{"formula": "monoclinic CsMoF₅", "sg": "No. 15", "xc": "r2SCAN+U", "Cs 5p PDOS per atom integrated over occupied states": 6.0, "band center ε_5p − E_VBM of occupied Cs states [eV]": -6.09, "Mo 4d PDOS per atom integrated over occupied states": 3.4, "band center ε_4d − E_VBM of occupied Mo states [eV]": -3.58, "F 2p PDOS per atom integrated over occupied states": 5.6, "band center ε_2p − E_VBM of occupied F states [eV]": -3.91}